First-principles data

* monoclinic SiGeN2O (P21), As at the O position (As_O), 16.7% As-doped: SCAN net spin moment of the cell 1 μB, largest spin moment on one atom 0.390 μB
* orthorhombic PtPdSi2(100) surface (Pmn21), film 7.1 angstroms in thickness: PBEsol density of states within about 0.2 eV of the Fermi level 0.380 states/eV per atom
* cubic BaSrZrTiO6 (F-43m): LDA (remark: doubtful) hole mass (harmonic mean over directions) 1.144 m_e
* K2WBr3Cl3 (Fmm2): WC (remark: doubtful) density of states within about 0.4 eV of the Fermi level 0.746 states/eV per atom
* tetragonal WMoB2(100) surface (I-4m2), film 7.8 angstroms in thickness: MACE-MPA-0 (machine-learned potential) surface energy 3.5 J/m²
* orthorhombic Ga2Al2As3Sb (Pmm2), Se at the Sb position (Se_Sb), on 1 of 4 sublattice sites: PBEsol substitution energy -0.3 eV
* tetragonal MgCd4Se5(100) surface (I-4m2), film 8.6 angstroms in thickness: PBEsol ionization energy 5.8 eV
* tetragonal SrCaScVO6 (I-4): PBEsol (remark: doubtful) hole mass (harmonic mean over directions) 1.361 m_e
* WC-type NbN (P-6m2), (11-20) surface, 7.4 Å film: PBE density of states within about 0.2 eV of the Fermi level 0.564 states/eV per atom
* fluorite-type LaH2(311) surface, film 10.1 angstroms in thickness: r²SCAN+D4 surface energy 1.4 J/m²
* orthorhombic Mg2ZrO4 (Imma), neutral vacancy on the O sublattice (V_O) (next to 2 Mg and 2 Zr), relative to the pure elements, supercell of 28 atoms: PBEsol formation energy 6.8 eV
* monoclinic WMo2S6 (Cm), 2D form, 2L: HSE06@PBE calculated band gap 1.8 eV
* rhombohedral Cs4HfZrI12 (R-3m): PBEsol formation energy -1.5 eV per atom
* NiGa2S4, neutral vacancy on the S sublattice (V_S) (4-fold site) in a sheet, supercell of 28 atoms: PBE height between the outermost atoms 8.784 Å, mean outward shift of the defect site's first shell of neighbours -0.272 Å, largest shift of a host atom 1.193 Å
* orthorhombic GaAl2P3(010) surface (Imm2), film 5.8 angstroms in thickness: LDA surface energy 1.2 J/m²
* monoclinic TaMo3S5Te3 (Pm): PBE+D3(BJ) density of states within about 0.4 eV of the Fermi level 0.306 states/eV per atom